First-principles data

When neutral antisite aluminum on the iron sublattice in rhombohedral Bi₂FeAlO₆ in R3̄, #148 (periodic cell with 40 atoms) is calculated with r2SCAN (remark: not the ground state), the average outward relaxation of the first-neighbor shell around the defect is -0.147 angstrom and the largest atomic shift in the host crystal is 0.478 angstrom.

When a sheet of HfZrS4 in C2/c (2 layers) is calculated with HSE06+D3, the cleaving energy is 0.25 J m⁻².

We ran rVV10 on a substitutional manganese dopant in trigonal Se in P3₁21, #152 (Mn doping level: 3.7%) (remark: doubtful: the moment doesn't fit the electron count, so bands are partly filled on this k-mesh) and found that its cell spin magnetic moment is 3.22 μ_B and its highest spin moment of any atom is 3.074 μ_B.

We ran mTASK on a two-dimensional crystal of trigonal ZrCl in P3̄m1, #164 (2-layer) and found that its average DOS within approximately ±0.2 eV of the Fermi level is 0.506 states/eV per atom.

We ran HSE06 on a (110)-oriented tetragonal InAlBi₂ surface in I4̄2d, #122 (film thickness 7.0 Å) and found that its electron affinity χ is 4.13 eV.

We ran PBEsol on a (010)-oriented orthorhombic Zn₂HfO₄ surface in Pbam, #55 (film thickness 14.4 Å) and found that its surface energy per unit area is 0.46 J m⁻².

We ran PBEsol on an iridium atom occupying a platinum lattice site (site 2 of 5) in tetragonal CrPt₁₂Sn₃ in P4/mmm, #123 (substitution level 1/24) and found that its average DOS within approximately ±0.4 eV of the Fermi level is 0.686 states/eV per atom, its spin polarization ratio near the Fermi energy is 38.80 %, its cell spin magnetic moment is 5.458 μ_B and its highest spin moment of any atom is 2.766 μ_B.

When tetragonal LaPd₂GaGe in P4/nmm, #129 is calculated with HSE06 (remark: doubtful: it includes the strain energy of another functional's geometry), the formation enthalpy is -1.00 eV per atom.